DFT results

Within GGA-PBEsol, monoclinic Y8Co3IrPd2 (Pm, monoclinic) is found to have a DOS within ~0.4 eV of E_F of 0.602 states/eV per atom and a ΔH_mix relative to Y4Ir2Pd (R-3m) and Y4Co2Pd (R-3m) of 2.157 meV atom⁻¹.

Zn replacing Cu (8-fold site) in rhombohedral CuFeSb (R3m, rhombohedral) (1 in 8) was studied in r²SCAN, where its DOS within ~0.4 eV of E_F equals 0.439 states/eV per atom, its spin polarization around the Fermi energy equals -20.12 %, its net μ_spin per cell equals 22.3 μ_B and its maximum local spin moment equals 3.078 μ_B.